Computed values

AgCd$_2$GaS$_4$ [I$\bar{4}$2m], (001) face, terminated by a half-occupied layer of Cd, with 2 S beneath; r²SCAN; Δz of surface Cd (positive away from the slab center): -1.24 Å
silver subfluoride (Ag$_2$F), (01$\bar{1}$1) face, Ag$_2$F-terminated, with Ag$_2$F beneath; r²SCAN; Δz of surface Ag (positive away from the slab center): -0.02 Å; Δz of surface F (positive away from the slab center): 0.12 Å